DFT results

DFT (LDA) gives V_Mg⁰ in orthorhombic ordered Mg0.5Zn0.5F2 [No. 65] (under -2% of biaxial strain in the (001) plane ({001} on the underlying tetragonal axes), 24-atom cell, from the pure elements) a formation enthalpy of 12.77 eV.

DFT-PBE predicts that V_Ga⁰ (site 2 of 3) in trigonal ordered In0.5Ga0.5P [No. 156] (36-atom cell, from the pure elements) (remark: doubtful) has a formation enthalpy of 4.23 eV.

DFT (r2SCAN) gives V_Li⁰ (next to 4 Li and 4 Sn) in rhombohedral Li5Sn2 [No. 166] (28-atom cell, Sn-rich) (remark: doubtful) a formation enthalpy of 0.26 eV.

DFT-PBEsol gives a neutral Ge vacancy (site 2 of 5) in Ge5Si7 [R3] (24-atom cell, Si-rich) a formation enthalpy of 3.23 eV.

PET-OMat-S (machine-learned potential) gives V_Mg⁰ in rocksalt MgS [No. 225] (54-atom cell, Mg-rich) a formation enthalpy of 3.84 eV.

DFT (LDA) gives V_Pt⁰ (next to 4 Ge, 4 Pt and 2 Si) in orthorhombic ordered PtGe0.5Si0.5 [No. 26] (32-atom cell, from the pure elements) a formation enthalpy of 1.39 eV.

DFT (r2SCAN) gives F_i⁰ in trirutile Fe2TeO6 (36-atom cell, from the pure elements) (remark: not the ground state; doubtful: it includes the strain energy of another functional's geometry) a formation enthalpy of -1.32 eV.

PET-OMat-S+D3(BJ) (machine-learned potential) gives V_Ga⁰ in rhombohedral GaAlO3 [No. 161] (40-atom cell, from the pure elements) a formation enthalpy of 8.88 eV.

RPBE gives V_W⁰ (site 2 of 2) in hexagonal WN [No. 194] (32-atom cell, W-rich) (remark: doubtful: it includes the strain energy of another functional's geometry) a formation enthalpy of -2.37 eV.

DFT-PBE gives V_Zn⁰ (site 1 of 2) in tetragonal BeZn3O4 [No. 121] (32-atom cell, from the pure elements) (remark: doubtful: it includes the strain energy of another functional's geometry) a formation enthalpy of 5.05 eV.

DFT-PBEsol predicts that V_Sc⁰ in rhombohedral ordered Sc0.5In0.5N [No. 166] (under +2% of biaxial strain in the (0001) plane ({111} on the underlying cubic axes), 28-atom cell, from the pure elements) (remark: doubtful: it includes the strain energy of another functional's geometry) has a formation enthalpy of 8.84 eV.

PBE+D3(BJ) predicts that V_Mo⁰ (site 3 of 4) in trigonal ordered MoS0.25Se1.75 [No. 156] (36-atom cell, from the pure elements) has a formation enthalpy of 5.37 eV.

DFT-PBEsol predicts that V_In⁰ (4-fold site) in rhombohedral In2CS [No. 160] (28-atom cell, from the pure elements) (remark: doubtful: it includes the strain energy of another functional's geometry) has a formation enthalpy of 2.81 eV.

DFT (LDA) predicts that V_Cl⁰ in trigonal ZrTiBr3Cl3 [No. 157] (24-atom cell, from the pure elements) (remark: doubtful: it includes the strain energy of another functional's geometry) has a formation enthalpy of 4.17 eV.

SevenNet-0 (machine-learned potential) gives a neutral Sr interstitial in Sr4PtAu3As4 [P63/mmc] (24-atom cell, from the pure elements) a formation enthalpy of 1.17 eV.

DFT (r2SCAN) gives V_Nb⁰ in hexagonal NbWSe4 [No. 187] (24-atom cell, from the pure elements) (remark: doubtful: it includes the strain energy of another functional's geometry) a formation enthalpy of 4.48 eV.

PET-OMat-S (machine-learned potential) gives V_Si⁰ (site 2 of 2) in tetragonal YSi2TaO8 [No. 119] (36-atom cell, from the pure elements) a formation enthalpy of 13.46 eV.

PET-OMat-S (machine-learned potential) gives a neutral Li vacancy in LiFeAs [P4/nmm] (24-atom cell, from the pure elements) a formation enthalpy of 1.19 eV.

SevenNet-0 (machine-learned potential) gives V_N⁰ (site 3 of 6) in monoclinic GaAl5N6 [No. 8] (36-atom cell, from the pure elements) a formation enthalpy of 6.09 eV.

RPBE predicts that V_N⁰ in willemite-II Si3N4 [No. 220] (28-atom cell, Si-rich) (remark: doubtful: it includes the strain energy of another functional's geometry) has a formation enthalpy of 3.43 eV.

DFT (LDA) predicts that V_O⁰ (site 1 of 6) in trigonal MgZn2O3 [No. 156] (36-atom cell, from the pure elements) (remark: doubtful: it includes the strain energy of another functional's geometry) has a formation enthalpy of 6.11 eV.

DFT (r2SCAN) predicts that a neutral H interstitial in rutile GeO2 [P42/mnm] (24-atom cell, O-rich) has a formation enthalpy of 2.38 eV.

DFT-PBE gives N_i⁰ in GaN (36-atom cell, N-rich) a formation enthalpy of 4.69 eV.

DFT (LDA) gives V_Ge⁰ (next to 4 Pd, 2 Pt and 2 Si) in monoclinic PtPdGeSi [No. 6] (32-atom cell, from the pure elements) a formation enthalpy of 1.15 eV.